| Compound | Symmetry | Functional | Remark | Enthalpy of formation [eV atom⁻¹] |
|---|---|---|---|---|
| orthorhombic Lu3NbO7 | Pnma | SOGGA11 | - | -2.9 |
| hexagonal Mn3Co | P6_3/mmc | RPA@r²SCAN | - | 0.0 |
| triclinic Ag2ZnBr2I2 | P1 | DFT-HSE06 | - | -0.7 |
| Sc6UO12 | R-3 | MACE-MPA-0+D3(BJ) (machine-learned potential) | - | -3.7 |
| orthorhombic In4GaAsSb4 | Imm2 | DFT-PBEsol | - | -0.1 |
| BaAlGeF | P4/nmm | DFT-r2SCAN | - | -1.9 |
| tetragonal Sr2BiI | P4/mmm | DFT-r2SCAN | - | -1.5 |
| trigonal Ti5Cu3Ru2 | P3m1 | DFT-r2SCAN | - | 0.1 |
| monoclinic SrLaAgZn | Cm | r²SCAN+SOC | doubtful: it includes the strain energy of another functional's geometry | -0.2 |
| rhombohedral NiPbBr6 | R-3 | SCAN | doubtful: it includes the strain energy of another functional's geometry | -0.6 |
| MgGeTeO6 | P312 | DFT-PBEsol | - | -1.8 |
| Sc2MnIr3 | P-3m1 | SCAN | doubtful: it includes the strain energy of another functional's geometry | -0.9 |
| rhombohedral CoIn2GeO6 | R3 | DFT-PBEsol | - | -1.5 |
| rhombohedral Pb3Hg2S4Se | R3m | DFT-PBEsol | - | -0.3 |
| trigonal HfTaS2Te2 | P3m1 | DFT (LDA) | doubtful: it includes the strain energy of another functional's geometry | -1.0 |
| Zr3Au3Zn3Al2Ga | P-1 | BEEF-vdW | doubtful: it includes the strain energy of another functional's geometry | -0.4 |